## Si(111) surface terminated by one H per top-layer Si, after replacement of 7.8 per nm² of the H by F, one impact of a neutral 50 eV Ar atom, straight down the normal, aimed 1.72 Å off the F atom sitting 1.6 Å above the top and 1.72 Å off the Si atom at the top, slab at 0 K, at the point of strongest force on the projectile
r2SCAN molecular dynamics results
remark: the slab is thin for this impact; one trajectory, not a mean
depth of the incident particle beneath the highest host atom (negative when above): -0.35 angstrom

## HfO₂(-111) (monoclinic, clean surface), one impact of a neutral 25 eV O atom, normal incidence, impact parameters 0.80 Å to O (1.2 Å deep) and 1.59 Å to Hf (1.2 Å deep), slab at 0 K, depth measured from the topmost host atom, positive inward
r2SCAN molecular dynamics results
remark: one trajectory, not a mean
depth z of the projectile 0.5 fs into the simulation: -2.56 angstrom
depth z of the projectile 4.1 fs into the simulation: -1.93 angstrom
depth z of the projectile 7.7 fs into the simulation: -1.30 angstrom
depth z of the projectile 11.3 fs into the simulation: -0.67 angstrom
depth z of the projectile 15 fs into the simulation: -0.04 angstrom
depth z of the projectile 18.7 fs into the simulation: 0.58 angstrom

## β-Si3N4(0001) with 6.0 F and 6.0 NH per nm², one impact of a neutral 50 eV Ar atom, incident along the normal, aimed at a point 0.1 Å from the highest Si atom, on a line that passes 0.93 Å from F 1.1 Å above the top and 0.10 Å from Si 0.1 Å below the top, slab at 0 K, depths below the host's highest atom, negative above it
r2SCAN molecular dynamics results
remark: one trajectory, not a mean
depth z of the projectile 26.1 fs into the simulation: -1.08 angstrom
depth z of the projectile 39.7 fs into the simulation: -0.96 angstrom
depth z of the projectile 58.6 fs into the simulation: -1.40 angstrom
depth z of the projectile 76.5 fs into the simulation: -1.98 angstrom
depth z of the projectile 93.5 fs into the simulation: -2.58 angstrom
depth z of the projectile 110.2 fs into the simulation: -3.19 angstrom